When hexagonal titanium(II) sulfide (TiS) (#187) is calculated with DFT-LDA, the density of states within about 0.2 eV of the Fermi level is 0.194 states/eV per atom and the mean Fermi velocity is 2.288 10⁵ m/s.

We ran DFT (PBEsol) on trigonal Ga3Pt2 (#164) ((0001) biaxial strain, ε = -0.75%) and found that its density of states within about 0.2 eV of the Fermi level is 0.227 states/eV per atom, its Drude plasma energy (mean over directions) is 5.125 eV, its Drude plasma energy (in the basal plane) is 5.674 eV, its Drude plasma energy (along c) is 3.793 eV, its resistivity times mean free path, ρλ (mean over directions) is 17.25 10⁻¹⁶ Ω m² and its resistivity times mean free path, ρλ (in the basal plane) is 14.51 10⁻¹⁶ Ω m².

When cubic AlCTi3 (#221) ((001) biaxial strain, ε = -1.5%) is calculated with DFT (PBEsol), the density of states within about 0.2 eV of the Fermi level is 0.576 states/eV per atom, the Drude plasma energy (mean over directions) is 3.162 eV, the Drude plasma energy (in the basal plane) is 3.065 eV, the Drude plasma energy (along c) is 3.348 eV, the resistivity times mean free path, ρλ (mean over directions) is 15.70 10⁻¹⁶ Ω m² and the resistivity times mean free path, ρλ (in the basal plane) is 16.60 10⁻¹⁶ Ω m².

We ran DFT (PBE) on damiaoite (In2Pt) and found that its density of states within about 0.2 eV of the Fermi level is 0.396 states/eV per atom and its mean Fermi velocity is 10.99 10⁵ m/s.

When hexagonal nickel arsenide (NiAs) (#194) (constrained to the NiSb lattice) is calculated with DFT (PBE), the density of states within about 0.2 eV of the Fermi level is 0.780 states/eV per atom, the mean Fermi velocity is 4.659 10⁵ m/s and the largest spin moment on one atom is 0.000 μB.

When rock salt hafnium monocarbide (#225) (under uniaxial strain of +3% in the [001] direction) is calculated with DFT (PBEsol), the density of states within about 0.2 eV of the Fermi level is 0.146 states/eV per atom, the Drude plasma energy (mean over directions) is 3.584 eV, the Drude plasma energy (in the basal plane) is 3.573 eV, the Drude plasma energy (along c) is 3.606 eV, the resistivity times mean free path, ρλ (mean over directions) is 26.93 10⁻¹⁶ Ω m² and the resistivity times mean free path, ρλ (in the basal plane) is 27.78 10⁻¹⁶ Ω m².

We ran DFT (PBE) on B2 RuZr (#221) and found that its density of states within about 0.2 eV of the Fermi level is 0.307 states/eV per atom, its mean Fermi velocity is 6.966 10⁵ m/s, its Drude plasma energy (mean over directions) is 4.970 eV and its resistivity times mean free path, ρλ (mean over directions) is 15.64 10⁻¹⁶ Ω m².

When RhMg (Pm-3m) (on the lattice of RhAl) is calculated with DFT (PBEsol) (remark: doubtful), the density of states within about 0.2 eV of the Fermi level is 0.528 states/eV per atom and the mean Fermi velocity is 6.754 10⁵ m/s.

When TiMo3 (P2/m) is calculated with r2SCAN meta-GGA, the density of states within about 0.2 eV of the Fermi level is 0.776 states/eV per atom, the mean Fermi velocity is 4.735 10⁵ m/s, the shear modulus (Hill average) is 87.14 GPa, the Young's modulus (Hill average) is 231.8 GPa, the Drude plasma energy (mean over directions) is 6.522 eV and the resistivity times mean free path, ρλ (mean over directions) is 7.357 10⁻¹⁶ Ω m².

We ran r2SCAN meta-GGA on C15 Mo2Zr (#227) ((001) biaxial strain, ε = +2.4%) and found that its density of states within about 0.2 eV of the Fermi level is 0.534 states/eV per atom, its Drude plasma energy (mean over directions) is 4.990 eV, its Drude plasma energy (in the basal plane) is 5.034 eV, its Drude plasma energy (along c) is 4.900 eV, its resistivity times mean free path, ρλ (mean over directions) is 12.23 10⁻¹⁶ Ω m² and its resistivity times mean free path, ρλ (in the basal plane) is 12.09 10⁻¹⁶ Ω m².

When L12 Pt3Y is calculated with optB88-vdW, the density of states within about 0.2 eV of the Fermi level is 0.721 states/eV per atom and the mean Fermi velocity is 3.988 10⁵ m/s.

We ran DFT (PBEsol) on tetragonal diplatinum silicide ([100]–[001] shear strain: +1.12%) and found that its density of states within about 0.2 eV of the Fermi level is 0.249 states/eV per atom, its mean Fermi velocity is 10.52 10⁵ m/s, its Drude plasma energy (mean over directions) is 7.270 eV, its resistivity times mean free path, ρλ (mean over directions) is 10.69 10⁻¹⁶ Ω m², its energy relative to the unstrained cell is 0.426 meV/atom and its shear stress is 0.775 GPa.